According to one-shot HSE06 on r2SCAN+rVV10 orbitals and geometries, a free-standing (100) slab of tetragonal (P42/nmc) ZrO2 with 8 cation layers (4 adsorbed H2O per face per 37 Å² surface unit cell, indices based on a 3.6 × 3.6 × 5.2 Å unit cell) (remark: not checked against measurements) has a relative energy ΔE taking the bulk m-phase (P21/c) and isolated H2O at 0 K as zero of -9.1 meV per cation and an E(parent bulk) − E(monoclinic P21/c bulk) of 96.6 meV per cation.

At the PBEsol on r2SCAN+rVV10 geometries level, an M-phase (P21/c) HfO2 (-101) film with 8 layers of metal ions and vacuum on both sides (each surface carrying 2 added H2O per 35 Å²) (remark: not checked against measurements) shows a relative energy ΔE taking the bulk m-phase (P21/c) and isolated H2O at 0 K as zero of 19.4 meV per cation.

At the PBEsol on r2SCAN+rVV10 geometries level, a free-standing (111) slab of nonpolar orthorhombic (Pbcn) Hf0.5Zr0.5O2 with 5 cation layers (indexed with a = 4.9 Å, b = 5.7 Å, c = 5.2 Å, alternating Hf/Zr layers, coverage of 2 H2O per 48 Å² surface cell on each side) (remark: not checked against measurements) shows a relative energy ΔE taking the bulk m-phase (P21/c) and isolated H2O at 0 K as zero of 192.0 meV per cation and an E(parent bulk) − E(monoclinic P21/c bulk) of 146.2 meV per cation.